DFT results

- vacancy of oxygen at the 180-degree domain wall on (010) in polar orthorhombic (Pca21) HfO2, with the tetragonal pattern kept and the polar layers in register, at +1% biaxial strain across the polar axis, charge +2, defect at (0.25, 0.75, 0.25) of the non-polar parent's cell, 3-fold O site, one defect per 53 Å² of wall, wall moving with oxygen staying in its cation tetrahedron: HSE06 on r²SCAN+rVV10 geometries (remark: not checked against measurements) barrier for the same area of wall without the defect 0.318 eV